First-principles data

Crystal; Case; Theory; Remark; Adsorption energy per H2O relative to the bare film (negative if favorable) [eV]
vacuum-separated Hf0.5Zr0.5O2 (010) slab containing 6 cation planes and constructed from the nonpolar orthorhombic structure (space group Pbcn); indices based on a 4.9 × 5.7 × 5.2 Å unit cell, layered Hf/Zr ordering, 1 adsorbed H2O per face, 26 Å² surface cell; r²SCAN+rVV10; "this method missed its lab check; the bare film is only metastable; it may have no barrier to the lower form; only metastable"; -1.464